Simulation summary

| crystal | space group | theory | result |
|---|---|---|---|
| AgTiO3 | #2 | r2SCAN meta-GGA | largest magnetic moment from the spin density integrated over an atomic sphere 0.27 Bohr magnetons |
| Tl2PuI4Br2 | #2 | r²SCAN+U | magnetic moment per atom 0.00 μB/atom |